First-principles data

formula & space group & system & functional & remark & result \\
\hline
gaseous GeF4⁻ & - & doublet, anion of: germanium tetrafluoride & ωB97X-D3(BJ) & - & shortest central atom–ligand distance d(Ge–F) 1.771 Å; longest Ge(center)–F(ligand) distance 1.844 Å; smallest fluorine–germanium–fluorine angle 95 deg; maximum F-Ge-F angle 165 deg \\
Ge in place of one Si atom in the top plane of the Ru/Si-terminated CsCl-type RuSi(110) surface & - & - & r2SCAN+rVV10 on rescaled rev-vdW-DF2 geometries & the same calculation in rev-vdW-DF2 missed its lab check on pure metals & reaction energy ΔE for host + Ge(s) → Ge-substituted host + Si(s) 0.10 eV; seg. energy (ref. like site at depth 4.2 Å, negative favors this site) -0.90 eV \\
Si(001)-(2×1):H surface (termination intact outside the sites involved) & - & band of the umbrella of SiH3 bonded to Ge (one mode per cell) at the reacting site after the step SiH4(g) → SiH3* + H* (at the two atoms of one dimer (bare Si and bare Ge)), slab model with a cell area of 2.4 nm² & GGA-PBEsol & the product may have lower forms & harmonic frequency ω 801 cm-1 \\
P substituting for Al at the Σ5 (210)[001] symmetric tilt grain boundary in L12 Al3Sc & - & one solute atom per 1.12 nm² & RPBE & not checked against measurements & ΔW_sep per solute atom (Rice-Wang), solute at the most stable site of either fracture surface, negative for embrittlement -0.75 eV \\
monoclinic HfO2 & P21/c & Zr on Hf's site next to interstitial O, charge -2, atom: Zr with 8 O at 2.08 to 2.52 Å, part of the defect & r²SCAN & - & Zr Bader charge q (ground state) 2.64 e \\
2H-tungsten diselenide & - & nickel substitutional on tungsten & r2SCAN+rVV10 & - & d_min(Ni–Se), q = +1 2.32 Å; Ni dopant offset from the lattice site at q = +1 0.57 Å \\
gaseous Zr(CH2SiMe3)Cl3 & - & name: trichloro(trimethylsilylmethyl)zirconium & ωB97X-D3(BJ) & - & Zr–C interatomic distance (central atom to ligand) 2.141 Å; Zr–Cl interatomic distance (central atom to ligand) 2.333 Å; min ∠C-Zr-Cl 105 deg; θ_max(C–Zr–Cl) 108 deg; smallest chlorine–zirconium–chlorine angle 111 deg; maximum Cl-Zr-Cl angle 115 deg \\
silicon vacancy at the calcium-terminated (110) face of CaSi in the CrB structure & - & unreconstructed surface, lowest-energy termination & GGA-PBEsol & the same calculation in r2SCAN missed its lab check on pure metals' adatoms; its lowest form is Ca vacancy plus Ca on Si's site; may not be converged with the cell's size; uses lower magnetic states in which it wasn't relaxed; this ideal face wouldn't be stable in equilibrium & energy barrier to migration parallel to [001] 0.90 eV; activation energy for diffusion along [001] (formation + migration), stoichiometric crystal at 300 °C 1.50 eV; saddle-point energy for hopping along [001], referenced to the unreconstructed defect 0.69 eV \\
OH-terminated amorphous InGaZnO₄ (6.9 OH nm⁻²) & - & surface In atom (bonded to 5 O; 4.2 Å below the adsorbate-free surface's top heavy atom) beside reacted SiCl4 (split into Cl3Si (on O) and Cl (on Ga)), adsorption density 0.86 nm⁻² & PBEsol ΔSCF on r2SCAN+rVV10 geometries & its lab check passed, but had no case like this; one small patch, and a learned potential made the glass; the surface is metastable, as it has a lower form; its calibration, in a metal, may not carry over; other products may be lower & In 3d5/2 core ionization energy (relative to the vacuum level of the surface with no adsorbate, calibrated using one experimental peak) 449.00 eV \\
Ti₃Pd₅ & P4/mmm & relaxed using the r2SCAN functional & PBEsol + Boltzmann transport with a constant mean free path & not checked against measurements; the lattice has imaginary phonons at 295 K in one or more functionals & Δρ⊥/ρ0 (orbital, averaged over three axes, Bλ = 100 T·nm) 2.2 %; Δρ⊥/ρ0 (orbital, averaged over three axes, Bλ = 1000 T·nm) 54 %; ordinary (orbital) longitudinal magnetoresistance averaged over three axes at a field–mean-free-path product of 100 T nm 0.90 %; ordinary (orbital) longitudinal magnetoresistance averaged over three axes at a field–mean-free-path product of 1000 T nm 12 % \\
N on O's site in amorphous Ga-Zn oxide (Ga:Zn = 2:1) & - & at an O site originally bonded to Ga at 1.83 Å, Ga at 1.94 Å, Zn at 2.09 Å & DD-PBE0 & a learned potential made the glass; not checked against measurements, and a related check on crystals missed; a single hole may be bound too weakly; one site in one model & charge-state transition level (0/-) under the CBM 1.95 eV; charge-state transition level (0/-) referenced to the VBM 2.70 eV \\
H-Ge(100) surface (2×1, 1 H on each dimer atom) & - & etch step (*Ge)2(*GeH)GeF + HF(g) + NH3(g) → (*Ge)2GeF2 + *GeH2 + NH3(g) (HF breaking the Ge-Ge dimer bond, with NH3 as the proton's relay), lateral cell size: 1.28 nm² & transition-state theory on r2SCAN+rVV10 & this method missed its lab check on barriers & log10 of the rate constant in s⁻¹ for reaction from the adsorbed state at 25 °C -0.3; log10 of the rate constant in s⁻¹ for reaction from the adsorbed state at 250 °C 5.0; log10 of the rate constant in s⁻¹ for reaction from the adsorbed state at 600 °C 7.9 \\
pristine C54-TiSi₂(001) & - & reaction Hf(OiPr)4 → C12H27HfO4* + H* (by C-H scission; Hf(OiPr)4 = tetraisopropoxohafnium), 1.57 nm² periodic slab model & r2SCAN+rVV10 & this method missed its lab check on barriers; includes a rearrangement of the surface; the slab has a lower form & ETS − EIS, with the adsorbed state as initial state (IS) 1.10 eV \\
gallium nitride (GaN) & - & cobalt interstitial defect, at the energy minimum of the migration path & HSE & not checked against measurements & relaxation volume for q = +2, EF at the VBM 11.4 Å³; relaxation volume (charge state +2, electron reservoir at the CBM) 23.6 Å³ \\
alpha-quartz silica & P3₂21 & carbon substitutional on silicon next to a sulfur substitutional on oxygen, charge 0, atom: S with 1 C at 1.86 Å and 1 Si at 2.09 Å, part of the defect & PBEsol ΔSCF on r2SCAN geometries & such values missed their lab check, which had only other elements & S 2p core-level binding energy shift relative to substitutional S on the O site in charge state 0 0.14 eV \\
amorphous mixed oxide of indium, gallium and zinc in the atomic proportions 3:1:2 & - & In atom (bonded to 4 O at 2.06 to 2.13 Å), pristine, quenched model 2 & r²SCAN & such values missed their lab check, which had only other elements; a learned potential made the glass & ¹¹⁵In NQCC (C_Q) -208 MHz; asymmetry ηQ of the quadrupole coupling tensor 0.51 \\